Computed values

[HSE06+D3] monoclinic C₆H₁₀S₂ (P2₁/c), (001) biaxial strain, ε = -0.75%: electron band mass = 0.80 m_e
[mBJ] monoclinic BaN₂O₈Si (C2/m): electron band mass = 0.77 m_e